Simulation summary

HISS run on F-decorated O vacancy near the interface of amorphous Al2O3 on amorphous SiO2, 1.7 Å from interface 1 on the amorphous SiO2 side (remark: one site in one model; a metastable level in HSE06; includes a wider rearrangement of the stack; the same calculation in HSE06 missed its lab check) finished: E_t − E_v (0/-1), a-Al2O3 = 4.02 eV